DFT (r2SCAN) gives SbAsO4 (space group P21/m, #11) a largest principal effective mass of holes of 6.73 m_e, a splitting between the top two valence bands at the VBM of 0.00 eV, a closest approach in energy of the next band to the lowest conduction band in the vicinity of the CBM of 0.00 eV, a minimum VB1–VB2 splitting over states near the VBM of 0.00 eV, a splitting between the spin-up and spin-down conduction band minima of 0.00 eV and an energy separation between the VBM and the opposite-spin valence band edge of 0.00 eV.